First-principles data

When W2Pt4NiSi5 in Pm is calculated with AM05, the near-Fermi-level density of states (DOS, window half-width ≈ 0.4 eV) is 0.441 states/eV per atom.